Simulation summary

[r²SCAN] amorphous phase of InGaZnO4 (3 K/ps quench), 24 In atoms, quenched, defect-free, sample ID 6 (remark: not checked against measurements; a learned potential made the glass): standard deviation over atoms of the initial-state In 1s shift = 0.35 eV, lowest initial-state In 1s binding-energy shift (relative to their mean) = -0.52 eV, highest initial-state In 1s binding-energy shift (relative to their mean) = 0.70 eV